Relaxed structures from a DFT study of the reaction N2H4(g) + H* → N2H3* + H2(g) (exchange with a surface group; the molecule's H atom bonds to the surface group's H atom, and the rest of the molecule stays on the surface) at a surface Al atom on otherwise clean AlN(10-10)

They can include metastable forms, forms that only their symmetry keeps from distorting, and reference structures, such as a clean host or a free molecule. Many lattices were held, and may come from another functional. Learned potentials proposed many of the starting structures, and made any amorphous part.

A slab (48 Al, 18 H and 48 N atoms), relaxed in r2SCAN+rVV10 with the first 48 atoms held:
114
Lattice="12.4152 0 0 0 9.9456 0 0 0 25" pbc="T T F"
H 0 4.48 6
H 3.104 4.48 6
H 6.208 4.48 6
H 9.311 4.48 6
H 0 9.453 6
H 3.104 9.453 6
H 6.208 9.453 6
H 9.311 9.453 6
H 0 2.213 6.542
H 3.104 2.213 6.542
H 6.208 2.213 6.542
H 9.311 2.213 6.542
H 0 7.186 6.542
H 3.104 7.186 6.542
H 6.208 7.186 6.542
H 9.311 7.186 6.542
Al 0 0 7.501
Al 3.104 0 7.501
Al 6.208 0 7.501
Al 9.311 0 7.501
N 0 1.898 7.501
N 3.104 1.898 7.501
N 6.208 1.898 7.501
N 9.311 1.898 7.501
Al 0 4.973 7.501
Al 3.104 4.973 7.501
Al 6.208 4.973 7.501
Al 9.311 4.973 7.501
N 0 6.871 7.501
N 3.104 6.871 7.501
N 6.208 6.871 7.501
N 9.311 6.871 7.501
Al 1.552 2.486 8.397
Al 4.656 2.486 8.397
Al 7.76 2.486 8.397
Al 10.863 2.486 8.397
N 1.552 4.385 8.397
N 4.656 4.385 8.397
N 7.76 4.385 8.397
N 10.863 4.385 8.397
Al 1.552 7.459 8.397
Al 4.656 7.459 8.397
Al 7.76 7.459 8.397
Al 10.863 7.459 8.397
N 1.552 9.357 8.397
N 4.656 9.357 8.397
N 7.76 9.357 8.397
N 10.863 9.357 8.397
N 1.558 1.879 10.179
N 4.656 1.871 10.168
N 7.753 1.879 10.179
N 10.863 1.875 10.18
Al 1.552 4.929 10.194
Al 4.656 4.938 10.185
Al 7.759 4.93 10.194
Al 10.863 4.933 10.199
N 1.552 6.84 10.177
N 4.656 6.846 10.177
N 7.759 6.841 10.177
N 10.863 6.844 10.178
Al 1.551 9.916 10.193
Al 4.656 9.913 10.193
Al 7.761 9.916 10.193
Al 10.863 9.91 10.196
Al 0.005 2.476 11.048
Al 9.307 2.476 11.049
Al 0 7.452 11.044
Al 3.1 7.461 11.035
Al 6.211 7.461 11.035
Al 9.311 7.451 11.045
Al 3.123 2.463 11.071
Al 6.188 2.463 11.07
N 0.003 4.363 11.091
N 3.117 4.359 11.087
N 6.195 4.358 11.087
N 9.308 4.363 11.091
N 0 9.337 11.083
N 3.101 9.339 11.078
N 6.211 9.339 11.078
N 9.311 9.336 11.083
N 0.003 1.85 12.883
N 3.119 1.868 12.875
N 6.193 1.869 12.875
N 9.309 1.851 12.883
Al 3.065 4.917 12.903
Al 6.247 4.917 12.903
N 0.002 6.817 12.878
N 3.106 6.811 12.874
N 6.206 6.811 12.873
N 9.309 6.817 12.878
Al 3.099 9.92 12.947
Al 6.213 9.921 12.947
Al 0.001 4.917 12.964
Al 9.311 4.917 12.964
Al 0 9.895 12.955
Al 9.311 9.896 12.955
Al 1.568 2.577 13.525
Al 7.744 2.577 13.526
Al 10.864 2.587 13.523
Al 1.554 7.567 13.514
Al 4.656 7.594 13.47
Al 7.758 7.567 13.514
Al 10.863 7.56 13.518
N 1.559 4.335 13.733
N 4.656 4.337 13.718
N 7.753 4.335 13.733
N 10.863 4.338 13.73
N 1.554 9.314 13.715
N 4.656 9.326 13.683
N 7.757 9.313 13.715
N 10.863 9.309 13.72
Al 4.656 2.412 13.846
H 4.656 4.607 14.704
H 4.658 2.095 15.407

A slab (48 Al, 22 H and 50 N atoms), relaxed in r2SCAN+rVV10 with the first 48 atoms held:
120
Lattice="12.4152 0 0 0 9.9456 0 0 0 25" pbc="T T F"
H 0 4.48 6
H 3.104 4.48 6
H 6.208 4.48 6
H 9.311 4.48 6
H 0 9.453 6
H 3.104 9.453 6
H 6.208 9.453 6
H 9.311 9.453 6
H 0 2.213 6.542
H 3.104 2.213 6.542
H 6.208 2.213 6.542
H 9.311 2.213 6.542
H 0 7.186 6.542
H 3.104 7.186 6.542
H 6.208 7.186 6.542
H 9.311 7.186 6.542
Al 0 0 7.501
Al 3.104 0 7.501
Al 6.208 0 7.501
Al 9.311 0 7.501
N 0 1.898 7.501
N 3.104 1.898 7.501
N 6.208 1.898 7.501
N 9.311 1.898 7.501
Al 0 4.973 7.501
Al 3.104 4.973 7.501
Al 6.208 4.973 7.501
Al 9.311 4.973 7.501
N 0 6.871 7.501
N 3.104 6.871 7.501
N 6.208 6.871 7.501
N 9.311 6.871 7.501
Al 1.552 2.486 8.397
Al 4.656 2.486 8.397
Al 7.76 2.486 8.397
Al 10.863 2.486 8.397
N 1.552 4.385 8.397
N 4.656 4.385 8.397
N 7.76 4.385 8.397
N 10.863 4.385 8.397
Al 1.552 7.459 8.397
Al 4.656 7.459 8.397
Al 7.76 7.459 8.397
Al 10.863 7.459 8.397
N 1.552 9.357 8.397
N 4.656 9.357 8.397
N 7.76 9.357 8.397
N 10.863 9.357 8.397
N 1.556 1.88 10.182
N 4.662 1.877 10.173
N 7.757 1.874 10.169
N 10.852 1.877 10.181
Al 1.55 4.931 10.194
Al 4.659 4.938 10.182
Al 7.765 4.927 10.196
Al 10.859 4.93 10.2
N 1.554 6.842 10.179
N 4.652 6.845 10.173
N 7.759 6.841 10.174
N 10.866 6.843 10.174
Al 1.547 9.915 10.193
Al 4.661 9.92 10.189
Al 7.764 9.917 10.195
Al 10.857 9.915 10.199
Al 3.122 2.47 11.048
Al 12.402 2.477 11.041
Al 3.103 7.456 11.029
Al 6.211 7.456 11.028
Al 9.313 7.456 11.043
Al 12.411 7.451 11.041
Al 6.224 2.465 11.08
Al 9.285 2.469 11.09
N 0.008 4.364 11.094
N 3.117 4.364 11.098
N 6.189 4.36 11.076
N 9.312 4.358 11.081
N 0.002 9.336 11.088
N 3.105 9.338 11.085
N 6.203 9.335 11.079
N 9.311 9.339 11.089
N 3.11 1.87 12.876
N 6.227 1.876 12.861
N 9.286 1.859 12.903
N 12.405 1.852 12.874
Al 3.066 4.932 12.911
Al 6.268 4.913 12.887
N 0.008 6.822 12.877
N 3.112 6.827 12.885
N 6.18 6.81 12.858
N 9.324 6.808 12.855
Al 3.094 9.916 12.932
Al 6.241 9.929 12.934
Al 9.301 4.904 12.952
Al 12.408 4.921 12.966
Al 9.298 9.91 12.979
Al 12.405 9.899 12.958
Al 1.542 2.591 13.484
Al 10.837 2.583 13.525
Al 7.761 7.516 13.504
Al 1.549 7.579 13.509
Al 4.664 7.621 13.464
Al 10.857 7.559 13.511
Al 4.69 2.441 13.672
N 1.563 4.34 13.747
N 4.656 4.319 13.739
N 10.865 4.338 13.729
N 7.752 4.375 13.713
N 1.558 9.328 13.729
N 7.749 9.259 13.701
N 10.863 9.307 13.729
N 4.658 9.362 13.734
Al 7.754 2.553 13.842
H 4.689 4.598 14.723
H 4.646 0.743 15.395
H 7.6 2.006 15.368
N 4.851 1.755 15.504
H 5.867 1.834 15.704
H 3.169 2.556 16.248
N 4.13 2.432 16.557
H 4.102 1.825 17.371

A slab (48 Al, 22 H and 50 N atoms), relaxed in r2SCAN+rVV10 with the first 48 atoms held:
120
Lattice="12.4152 0 0 0 9.9456 0 0 0 25" pbc="T T F"
H 0 4.48 6
H 3.104 4.48 6
H 6.208 4.48 6
H 9.311 4.48 6
H 0 9.453 6
H 3.104 9.453 6
H 6.208 9.453 6
H 9.311 9.453 6
H 0 2.213 6.542
H 3.104 2.213 6.542
H 6.208 2.213 6.542
H 9.311 2.213 6.542
H 0 7.186 6.542
H 3.104 7.186 6.542
H 6.208 7.186 6.542
H 9.311 7.186 6.542
Al 0 0 7.501
Al 3.104 0 7.501
Al 6.208 0 7.501
Al 9.311 0 7.501
N 0 1.898 7.501
N 3.104 1.898 7.501
N 6.208 1.898 7.501
N 9.311 1.898 7.501
Al 0 4.973 7.501
Al 3.104 4.973 7.501
Al 6.208 4.973 7.501
Al 9.311 4.973 7.501
N 0 6.871 7.501
N 3.104 6.871 7.501
N 6.208 6.871 7.501
N 9.311 6.871 7.501
Al 1.552 2.486 8.397
Al 4.656 2.486 8.397
Al 7.76 2.486 8.397
Al 10.863 2.486 8.397
N 1.552 4.385 8.397
N 4.656 4.385 8.397
N 7.76 4.385 8.397
N 10.863 4.385 8.397
Al 1.552 7.459 8.397
Al 4.656 7.459 8.397
Al 7.76 7.459 8.397
Al 10.863 7.459 8.397
N 1.552 9.357 8.397
N 4.656 9.357 8.397
N 7.76 9.357 8.397
N 10.863 9.357 8.397
N 1.557 1.878 10.176
N 4.66 1.872 10.166
N 7.753 1.878 10.177
N 10.861 1.876 10.182
Al 1.552 4.93 10.194
Al 4.657 4.937 10.186
Al 7.759 4.929 10.195
Al 10.863 4.931 10.2
N 1.552 6.841 10.177
N 4.656 6.845 10.176
N 7.759 6.84 10.176
N 10.863 6.843 10.178
Al 1.552 9.915 10.194
Al 4.656 9.915 10.192
Al 7.759 9.917 10.193
Al 10.863 9.912 10.196
Al 0.006 2.476 11.049
Al 9.311 7.448 11.042
Al 0 7.452 11.042
Al 3.102 7.456 11.033
Al 6.21 7.454 11.035
Al 3.123 2.467 11.059
Al 6.194 2.468 11.075
Al 9.3 2.478 11.056
N 0.003 4.362 11.092
N 3.116 4.362 11.086
N 6.196 4.364 11.089
N 9.308 4.365 11.092
N 0 9.337 11.087
N 3.104 9.334 11.081
N 6.21 9.334 11.082
N 9.309 9.334 11.085
N 3.118 1.863 12.848
N 0.008 1.853 12.888
N 6.194 1.868 12.868
N 9.303 1.855 12.882
Al 3.073 4.919 12.909
Al 6.247 4.915 12.914
N 0.002 6.818 12.877
N 3.109 6.817 12.874
N 6.205 6.819 12.877
N 9.306 6.821 12.879
Al 3.098 9.921 12.945
Al 6.208 9.927 12.939
Al 9.315 9.902 12.946
Al 0.002 4.916 12.964
Al 9.302 4.914 12.966
Al 0.001 9.9 12.959
Al 1.581 2.576 13.529
Al 10.861 2.59 13.513
Al 1.554 7.568 13.509
Al 4.656 7.6 13.477
Al 7.757 7.574 13.513
Al 10.863 7.561 13.512
Al 7.737 2.561 13.591
N 1.561 4.336 13.734
N 4.657 4.337 13.713
N 7.752 4.334 13.743
N 10.862 4.342 13.732
N 1.555 9.315 13.722
N 4.656 9.338 13.714
N 7.757 9.327 13.733
N 10.861 9.311 13.725
Al 4.649 2.43 13.805
H 4.656 4.516 14.731
H 7.779 1.158 15.154
H 7.732 1.853 15.497
N 4.583 2.158 15.597
H 4.506 1.265 16.07
N 4.584 3.284 16.486
H 3.717 3.314 17.017
H 5.345 3.207 17.155

A slab (48 Al, 22 H and 50 N atoms), relaxed in r2SCAN+rVV10 with the first 48 atoms held:
120
Lattice="12.4152 0 0 0 9.9456 0 0 0 25" pbc="T T F"
H 0 4.48 6
H 3.104 4.48 6
H 6.208 4.48 6
H 9.311 4.48 6
H 0 9.453 6
H 3.104 9.453 6
H 6.208 9.453 6
H 9.311 9.453 6
H 0 2.213 6.542
H 3.104 2.213 6.542
H 6.208 2.213 6.542
H 9.311 2.213 6.542
H 0 7.186 6.542
H 3.104 7.186 6.542
H 6.208 7.186 6.542
H 9.311 7.186 6.542
Al 0 0 7.501
Al 3.104 0 7.501
Al 6.208 0 7.501
Al 9.311 0 7.501
N 0 1.898 7.501
N 3.104 1.898 7.501
N 6.208 1.898 7.501
N 9.311 1.898 7.501
Al 0 4.973 7.501
Al 3.104 4.973 7.501
Al 6.208 4.973 7.501
Al 9.311 4.973 7.501
N 0 6.871 7.501
N 3.104 6.871 7.501
N 6.208 6.871 7.501
N 9.311 6.871 7.501
Al 1.552 2.486 8.397
Al 4.656 2.486 8.397
Al 7.76 2.486 8.397
Al 10.863 2.486 8.397
N 1.552 4.385 8.397
N 4.656 4.385 8.397
N 7.76 4.385 8.397
N 10.863 4.385 8.397
Al 1.552 7.459 8.397
Al 4.656 7.459 8.397
Al 7.76 7.459 8.397
Al 10.863 7.459 8.397
N 1.552 9.357 8.397
N 4.656 9.357 8.397
N 7.76 9.357 8.397
N 10.863 9.357 8.397
N 1.549 1.884 10.196
N 4.664 1.875 10.182
N 7.751 1.88 10.166
N 10.867 1.876 10.167
Al 1.549 4.924 10.198
Al 4.658 4.933 10.188
Al 7.756 4.927 10.191
Al 10.867 4.931 10.197
N 1.552 6.842 10.178
N 4.655 6.847 10.178
N 7.751 6.838 10.17
N 10.871 6.841 10.171
Al 1.548 9.922 10.2
Al 4.658 9.919 10.198
Al 7.758 9.925 10.182
Al 10.866 9.919 10.185
Al 9.308 2.494 11.036
Al 9.312 7.428 11.022
Al 0 7.451 11.042
Al 3.1 7.463 11.033
Al 6.21 7.459 11.031
Al 3.124 2.463 11.08
Al 6.212 2.463 11.1
Al 12.395 2.475 11.083
N 0.002 4.363 11.098
N 3.117 4.36 11.091
N 6.196 4.36 11.09
N 9.308 4.382 11.077
N 3.101 9.343 11.09
N 6.22 9.342 11.093
N 9.311 9.31 11.052
N 12.406 9.341 11.101
N 9.31 1.852 12.775
N 3.12 1.876 12.897
N 6.232 1.881 12.915
N 12.382 1.862 12.937
Al 3.064 4.921 12.905
Al 6.269 4.909 12.905
N 3.107 6.817 12.873
N 6.21 6.819 12.871
N 9.309 6.83 12.858
N 12.412 6.825 12.877
Al 9.312 9.908 12.851
Al 9.312 4.914 12.953
Al 12.393 4.908 12.97
Al 3.098 9.927 12.964
Al 6.219 9.939 12.954
Al 12.41 9.913 12.969
Al 1.552 2.588 13.527
Al 1.551 7.567 13.507
Al 4.659 7.599 13.461
Al 7.764 7.566 13.499
Al 10.856 7.56 13.504
Al 7.817 2.554 13.661
Al 10.784 2.56 13.671
N 1.554 4.349 13.739
N 4.661 4.347 13.719
N 7.766 4.349 13.742
N 10.849 4.348 13.742
N 1.547 9.314 13.734
N 4.665 9.331 13.701
N 7.786 9.325 13.749
Al 4.679 2.423 13.848
N 10.833 9.321 13.756
H 4.664 4.624 14.704
H 8.226 0.616 15.094
H 10.342 0.615 15.121
N 8.54 1.602 15.343
N 10.027 1.6 15.358
H 4.71 2.112 15.423
H 8.201 1.846 16.27
H 10.338 1.845 16.294

A slab (48 Al, 22 H and 50 N atoms), relaxed in r2SCAN+rVV10 with the first 48 atoms held:
120
Lattice="12.4152 0 0 0 9.9456 0 0 0 25" pbc="T T F"
H 0 4.48 6
H 3.104 4.48 6
H 6.208 4.48 6
H 9.311 4.48 6
H 0 9.453 6
H 3.104 9.453 6
H 6.208 9.453 6
H 9.311 9.453 6
H 0 2.213 6.542
H 3.104 2.213 6.542
H 6.208 2.213 6.542
H 9.311 2.213 6.542
H 0 7.186 6.542
H 3.104 7.186 6.542
H 6.208 7.186 6.542
H 9.311 7.186 6.542
Al 0 0 7.501
Al 3.104 0 7.501
Al 6.208 0 7.501
Al 9.311 0 7.501
N 0 1.898 7.501
N 3.104 1.898 7.501
N 6.208 1.898 7.501
N 9.311 1.898 7.501
Al 0 4.973 7.501
Al 3.104 4.973 7.501
Al 6.208 4.973 7.501
Al 9.311 4.973 7.501
N 0 6.871 7.501
N 3.104 6.871 7.501
N 6.208 6.871 7.501
N 9.311 6.871 7.501
Al 1.552 2.486 8.397
Al 4.656 2.486 8.397
Al 7.76 2.486 8.397
Al 10.863 2.486 8.397
N 1.552 4.385 8.397
N 4.656 4.385 8.397
N 7.76 4.385 8.397
N 10.863 4.385 8.397
Al 1.552 7.459 8.397
Al 4.656 7.459 8.397
Al 7.76 7.459 8.397
Al 10.863 7.459 8.397
N 1.552 9.357 8.397
N 4.656 9.357 8.397
N 7.76 9.357 8.397
N 10.863 9.357 8.397
N 1.559 1.879 10.182
N 4.65 1.869 10.165
N 7.757 1.877 10.175
N 10.862 1.876 10.181
Al 1.553 4.934 10.196
Al 4.654 4.943 10.179
Al 7.76 4.938 10.186
Al 10.86 4.937 10.204
N 1.563 6.844 10.188
N 4.656 6.845 10.166
N 7.764 6.842 10.165
N 10.859 6.847 10.186
Al 1.554 9.911 10.197
Al 4.653 9.911 10.191
Al 7.762 9.914 10.191
Al 10.861 9.907 10.199
Al 0.005 2.477 11.046
Al 9.304 2.476 11.046
Al 0.003 7.451 11.045
Al 6.213 7.468 11.028
Al 3.124 2.463 11.072
Al 6.187 2.452 11.056
N 6.198 4.341 11.064
N 0.001 4.365 11.099
N 3.117 4.361 11.092
N 9.3 4.365 11.106
Al 3.125 7.458 11.061
Al 9.296 7.451 11.063
N 0 9.337 11.089
N 3.103 9.337 11.085
N 6.21 9.35 11.066
N 9.309 9.338 11.091
Al 6.239 4.935 12.843
N 6.223 6.814 12.783
N 0.001 1.854 12.882
N 3.122 1.864 12.881
N 6.19 1.873 12.863
N 9.299 1.862 12.885
Al 3.063 4.929 12.904
N 0.007 6.822 12.885
N 3.136 6.818 12.913
N 9.297 6.826 12.904
Al 6.211 9.912 12.928
Al 9.304 4.931 12.974
Al 12.413 4.921 12.973
Al 0.001 9.898 12.959
Al 3.12 9.904 12.953
Al 9.289 9.894 12.962
Al 1.569 2.577 13.517
Al 7.732 2.585 13.517
Al 10.86 2.59 13.515
Al 1.568 7.572 13.51
Al 10.86 7.572 13.506
Al 4.727 7.541 13.594
Al 7.728 7.544 13.619
N 1.56 4.335 13.743
N 4.665 4.34 13.703
N 10.855 4.34 13.747
N 1.558 9.32 13.725
N 4.669 9.314 13.698
N 7.741 9.324 13.73
N 10.857 9.323 13.728
Al 4.662 2.413 13.831
N 7.723 4.355 13.775
H 4.657 4.607 14.689
H 7.101 5.734 15.161
H 4.694 2.136 15.412
N 7.077 6.757 15.389
N 5.71 7.251 15.523
H 5.767 8.276 15.617
H 7.596 6.927 16.249
H 5.277 6.869 16.362

A slab (48 Al, 20 H and 50 N atoms), relaxed in r2SCAN+rVV10 with the first 48 atoms held:
118
Lattice="12.4152 0 0 0 9.9456 0 0 0 25" pbc="T T F"
H 0 4.48 6
H 3.104 4.48 6
H 6.208 4.48 6
H 9.311 4.48 6
H 0 9.453 6
H 3.104 9.453 6
H 6.208 9.453 6
H 9.311 9.453 6
H 0 2.213 6.542
H 3.104 2.213 6.542
H 6.208 2.213 6.542
H 9.311 2.213 6.542
H 0 7.186 6.542
H 3.104 7.186 6.542
H 6.208 7.186 6.542
H 9.311 7.186 6.542
Al 0 0 7.501
Al 3.104 0 7.501
Al 6.208 0 7.501
Al 9.311 0 7.501
N 0 1.898 7.501
N 3.104 1.898 7.501
N 6.208 1.898 7.501
N 9.311 1.898 7.501
Al 0 4.973 7.501
Al 3.104 4.973 7.501
Al 6.208 4.973 7.501
Al 9.311 4.973 7.501
N 0 6.871 7.501
N 3.104 6.871 7.501
N 6.208 6.871 7.501
N 9.311 6.871 7.501
Al 1.552 2.486 8.397
Al 4.656 2.486 8.397
Al 7.76 2.486 8.397
Al 10.863 2.486 8.397
N 1.552 4.385 8.397
N 4.656 4.385 8.397
N 7.76 4.385 8.397
N 10.863 4.385 8.397
Al 1.552 7.459 8.397
Al 4.656 7.459 8.397
Al 7.76 7.459 8.397
Al 10.863 7.459 8.397
N 1.552 9.357 8.397
N 4.656 9.357 8.397
N 7.76 9.357 8.397
N 10.863 9.357 8.397
N 1.558 1.879 10.179
N 4.656 1.871 10.164
N 7.755 1.878 10.175
N 10.862 1.876 10.182
Al 1.552 4.93 10.195
Al 4.655 4.938 10.186
Al 7.759 4.93 10.194
Al 10.863 4.932 10.2
N 1.552 6.841 10.177
N 4.655 6.845 10.176
N 7.76 6.841 10.177
N 10.863 6.844 10.178
Al 1.552 9.915 10.195
Al 4.656 9.913 10.193
Al 7.759 9.915 10.194
Al 10.863 9.911 10.197
Al 0.006 2.476 11.05
Al 0 7.452 11.044
Al 3.101 7.458 11.035
Al 6.209 7.456 11.034
Al 9.311 7.451 11.044
Al 3.123 2.466 11.066
Al 6.191 2.468 11.06
Al 9.303 2.476 11.052
N 0.003 4.362 11.092
N 3.116 4.361 11.088
N 6.196 4.363 11.086
N 9.308 4.363 11.092
N 0.001 9.337 11.086
N 3.103 9.337 11.082
N 6.208 9.333 11.08
N 9.31 9.337 11.087
N 6.194 1.862 12.846
N 0.006 1.853 12.887
N 3.123 1.866 12.865
N 9.303 1.853 12.89
Al 3.072 4.919 12.911
Al 6.24 4.919 12.91
N 0.003 6.818 12.878
N 3.109 6.817 12.875
N 6.203 6.817 12.874
N 9.308 6.817 12.878
Al 3.1 9.923 12.95
Al 6.214 9.921 12.943
Al 0.001 4.917 12.965
Al 9.307 4.915 12.965
Al 0 9.898 12.958
Al 9.31 9.899 12.959
Al 1.577 2.579 13.525
Al 7.727 2.573 13.539
Al 10.862 2.589 13.521
Al 1.554 7.568 13.512
Al 4.656 7.601 13.48
Al 7.757 7.569 13.512
Al 10.863 7.561 13.515
N 1.56 4.337 13.735
N 4.655 4.335 13.712
N 7.75 4.335 13.734
N 10.863 4.34 13.733
N 1.555 9.315 13.721
N 4.658 9.339 13.713
N 7.755 9.315 13.722
N 10.863 9.311 13.724
Al 4.669 2.429 13.807
H 4.653 4.514 14.731
N 4.768 2.161 15.596
H 4.79 1.268 16.074
N 4.677 3.287 16.48
H 3.862 3.201 17.081
H 5.494 3.321 17.084
